Calculated properties

compound  functional  thermal ionization energy of the first trapped electron [eV]  lattice relaxation energy for the first electron [eV]  optical ionisation energy of the first captured electron [eV]  BE [eV]
monovacancy in HfO2 (polar phase, CN = 4 site, Δμ(O) = −3 eV)  VASP (PBEsol, Makov-Payne)  1.94  1.15  3.09  0.000